Q: What does r2SCAN+rVV10 give for amorphous Zn39In31Zr30 oxide (remark: a learned potential made the glass)?
A: The Cahill minimum lattice thermal conductivity at room temperature is 0.94 W/(m K), the κ_min (Cahill-Pohl, high-T limit) is 1.1 W/(m K), the P-wave velocity VP is 5.31 km s⁻¹ and the shear wave speed is 2.59 km s⁻¹.

Task: estimate the r2SCAN+rVV10 result for a-Ga17.2Sn16.5Zn3.7O62.5 (remark: a learned potential made the glass).
Answer: Cahill minimum lattice thermal conductivity at room temperature 1.0 W/(m K), κ_min (Cahill-Pohl, high-T limit) 1.2 W/(m K), P-wave velocity VP 5.52 km s⁻¹ and shear wave speed 2.84 km s⁻¹

Task: estimate the r2SCAN+rVV10 result for a-GeSbSe (atomic ratio Ge:Sb:Se = 13:57:30) (remark: a learned potential made the glass; its conductivities tend to be high).
Answer: Cahill minimum lattice thermal conductivity at room temperature 0.31 W/(m K), κ_min (Cahill-Pohl, high-T limit) 0.31 W/(m K), P-wave velocity VP 2.59 km s⁻¹ and shear wave speed 1.43 km s⁻¹

Task: estimate the r2SCAN+rVV10 result for a-Hf19.3Si9.7Ti4.3O66.7 (remark: a learned potential made the glass).
Answer: Cahill minimum lattice thermal conductivity at room temperature 0.91 W/(m K), κ_min (Cahill-Pohl, high-T limit) 1.0 W/(m K), P-wave velocity VP 4.74 km s⁻¹ and shear wave speed 2.55 km s⁻¹

Q: What does r2SCAN+rVV10 give for amorphous Hf31La24Sr24Al21 oxide (remark: a learned potential made the glass)?
A: The Cahill minimum lattice thermal conductivity at room temperature is 0.76 W/(m K), the κ_min (Cahill-Pohl, high-T limit) is 0.82 W/(m K), the P-wave velocity VP is 4.41 km s⁻¹ and the shear wave speed is 2.25 km s⁻¹.

Task: estimate the r2SCAN+rVV10 result for a-GeSbTeSe (atomic ratio Ge:Sb:Te:Se = 17:51:6:26) (remark: a learned potential made the glass; its conductivities tend to be high).
Answer: Cahill minimum lattice thermal conductivity at room temperature 0.31 W/(m K), κ_min (Cahill-Pohl, high-T limit) 0.32 W/(m K), P-wave velocity VP 2.62 km s⁻¹ and shear wave speed 1.45 km s⁻¹

Q: What does r2SCAN+rVV10 give for amorphous Ge30Te26S24Se20 (remark: a learned potential made the glass; its conductivities tend to be high)?
A: The Cahill minimum lattice thermal conductivity at room temperature is 0.28 W/(m K), the κ_min (Cahill-Pohl, high-T limit) is 0.28 W/(m K), the P-wave velocity VP is 2.36 km s⁻¹ and the shear wave speed is 1.32 km s⁻¹.

Task: estimate the r2SCAN+rVV10 result for a-AsSe (atomic ratio As:Se = 38:62) (remark: a learned potential made the glass; its conductivities tend to be high).
Answer: Cahill minimum lattice thermal conductivity at room temperature 0.25 W/(m K), κ_min (Cahill-Pohl, high-T limit) 0.25 W/(m K), P-wave velocity VP 2.12 km s⁻¹ and shear wave speed 1.10 km s⁻¹